formula & space group & system & theory & calculated HOMO-LUMO energy gap ΔEHL [eV] \\
\hline
tetragonal Ag2CdGeTe4 & I-42m & - & TM & 0.000 \\
inverse perovskite Ca3SnO & - & Na_Ca, 8.33% Na & PBEsol & 0.000 \\
stannite Cu2HgGeS4 & - & - & BEEF-vdW & 0.000 \\
tetragonal ordered In0.375Ga0.625Sb & P-4m2 & Cd_In (site 2 of 2), 1 in 6 & r²SCAN+D3(BJ) & 0.000 \\